Calculated properties

Within PBE+D3(BJ), InGa3Sb3As (Amm2) is found to have a cell volume per atom of 29.1 Å³ per atom.

Within DFT (LDA), a Pt_Co center (6-fold site) in Zr4Co7Si6 (Im-3m) (1 in every 14 substituted) (remark: doubtful: it includes the strain energy of another functional's geometry) is found to have a substitutional energy of -0.96 eV.